First-principles data

[rev-vdW-DF2] outward diffusion of F at the Si-terminated hexagonal MoSi2(10-11) surface, the most weakly bound atom of an adsorbed layer of 9.8 F atoms/nm² (7 per cell), with the others left on the surface, from its most stable site up to 2.15 Å deep to that on the surface (remark: not checked against measurements; a whole plane shifted sideways, so it may depend on the slab's size; the saddle leads to a state with another adatom moved; not the effective barrier, as the route passes a lower minimum that would trap the atom): energy of the saddle point relative to the starting site, without zero-point energy = 0.08 eV